Be₂GaAlSbAsTe₂ in P2₁
functional: G0W0 with spin-orbit coupling
calculated band gap: 2.10 eV

Mg₂Be₆Te₃Se₅ in Pm
functional: r2SCAN+rVV10
volume per atom: 21.2 Å^3/atom

NaCrF₆ (sodium chromium fluoride) in R3̄
functional: r2SCAN+U
remark: the magnetic order is undecided
net magnetization: 0.12 μB/atom

Tl2TiSi3O9 in P63/m
functional: r2SCAN+rVV10
volume per atom: 13.4 Å^3/atom